Computed values

1. cubic aluminum arsenide (110) with a cubic gallium arsenide (110) overlayer: r2SCAN+rVV10 with HSE06 band edges VBO (GaAs relative to AlAs) 0.65 eV, CBO (GaAs relative to AlAs) -0.03 eV [expt.: the interface of GaAs with AlAs: valence band offset = 0.42 eV (in size), conduction band offset = 0.29 eV (AlAs's edge is the higher, 300 K)]
2. post-perovskite CaPtO3(110) with a cubic cadmium selenide (110) overlayer: r2SCAN+rVV10 with HSE06 band edges VBO (CdSe relative to CaPtO3) -0.37 eV, CBO (CdSe relative to CaPtO3) -2.09 eV
3. cubic cadmium selenide (110) with an orthorhombic BaPdS2(110) overlayer: r2SCAN+rVV10 with HSE06 band edges VBO (BaPdS2 relative to CdSe) 0.16 eV, CBO (BaPdS2 relative to CdSe) -0.02 eV
4. monoclinic bismuth vanadate (010) with a cubic lanthanum aluminate (100) overlayer: r2SCAN+rVV10 with HSE06 band edges VBO (LaAlO3 relative to BiVO4) 0.17 eV, CBO (LaAlO3 relative to BiVO4) 1.90 eV
5. cubic zinc selenide (100) with a tetragonal AlGaAs2(001) [zincblende (100)] overlayer, coincidence cell 2: r2SCAN+rVV10 (remark: not checked against measurements) VBO (AlGaAs2 relative to ZnSe) 0.31 eV, CBO (AlGaAs2 relative to ZnSe) -0.09 eV
6. cubic rubidium iodide (100) with a tetragonal cadmium tin phosphide (100) overlayer: r2SCAN+rVV10 with HSE06 band edges VBO (CdSnP2 relative to RbI) 1.45 eV, CBO (CdSnP2 relative to RbI) -1.96 eV
7. cubic germanium(110) with a tetragonal Ga2AsP(100) [zincblende (110)] overlayer: r2SCAN+rVV10 (remark: not checked against measurements) VBO (Ga2AsP relative to Ge) -0.71 eV, CBO (Ga2AsP relative to Ge) 0.32 eV
8. hexagonal zinc oxide (10-10) with a silica(110) (I-42d) overlayer: r2SCAN+rVV10 with HSE06 band edges VBO (SiO2 relative to ZnO) -2.22 eV, CBO (SiO2 relative to ZnO) 3.09 eV
9. scheelite-type zirconium germanate (001) with a monoclinic scandium tantalate (010) overlayer: r2SCAN+rVV10 with HSE06 band edges VBO (ScTaO4 relative to ZrGeO4) 0.22 eV, CBO (ScTaO4 relative to ZrGeO4) 0.19 eV
10. F-43m CdSe(110) on P42/mnm MgF2(110): r2SCAN+rVV10 with HSE06 band edges VBO (CdSe relative to MgF2) 5.22 eV, CBO (CdSe relative to MgF2) -3.02 eV
11. Pm-3m Ca3PN(110) on P213 ZrOS(110): r2SCAN+rVV10 with HSE06 band edges VBO (Ca3PN relative to ZrOS) 2.86 eV, CBO (Ca3PN relative to ZrOS) 0.99 eV
12. Fm-3m ScN(100) on F-43m ZnTe(100): r2SCAN+rVV10 with HSE06 band edges VBO (ScN relative to ZnTe) 0.06 eV, CBO (ScN relative to ZnTe) -1.06 eV